DFT results

A (100)-oriented film of LaSbTe (~9 Å thick, indexed on the ordered crystal's axes, outermost Te replaced by P) was studied in DFT (PBE), where its near-Fermi-level density of states (DOS, window half-width ≈ 0.2 eV) equals 0.622 states/eV per atom.

AsGa₃Sb₂ (No. 156) was studied in r2SCAN+D4 (remark: doubtful), where its near-Fermi-level density of states (DOS, window half-width ≈ 0.2 eV) equals 0.022 states/eV per atom.